With PET-OMat-S (machine-learned potential), we obtain for orthorhombic H6TiZn [Imma, orthorhombic] (remark: doubtful: it relaxed to a cell whose proportions differ from the given one's by over 8%) a lowest zone-centre optic mode frequency (negative when imaginary) of -257.4 cm^-1.
Calculations on wurtzite gallium monoarsenide [P6_3mc, hexagonal] (ε_biax = -3% in the (0001) plane) with PBE yield a lowest zone-centre optic mode frequency (negative when imaginary) of 54.32 cm^-1.
Experimentally, unstrained SiO2 (amorphous) has an electronic permittivity of 2.13. Calculations on stishovite (silicon(IV) oxide) (sheared by +3.6% between the [100] and [001] axes) with LDA yield a lowest zone-centre optic mode frequency (negative when imaginary) of 215.3 cm^-1 and a mean clamped-ion dielectric constant of 3.424.
With r2SCAN, we obtain for orthorhombic LuN3Sc2 [Immm, orthorhombic] (under uniaxial strain of +0.8% in the [001] direction) a lowest zone-centre optic mode frequency (negative when imaginary) of 173.8 cm^-1.
With SevenNet-l3i5 (machine-learned potential), we obtain for SrRuS3 [Pm-3m] a lowest zone-centre optic mode frequency (negative when imaginary) of -191.1 cm^-1.
With PET-OMAD-S (machine-learned potential), we obtain for rhombohedral Ga2RuSc4Zn [R-3m, rhombohedral] a lowest zone-centre optic mode frequency (negative when imaginary) of 93.69 cm^-1.
With PET-MAD-S 1.6 (machine-learned potential), we obtain for monoclinic HfN4Zr3 [C2/m, monoclinic] a lowest zone-centre optic mode frequency (negative when imaginary) of 121.6 cm^-1.
With MACE-MPA-0 (machine-learned potential), we obtain for trigonal GeSi [P3m1, trigonal] (ε_biax = +1% in the (0001) plane) a lowest zone-centre optic mode frequency (negative when imaginary) of 63.15 cm^-1.